DFT results

* gaseous SnCl3(SMe)⁺, doublet, cation of: trichloro(methanethiolato)tin: ωB97X-D3(BJ) largest Cl–Sn–S bond angle 104 °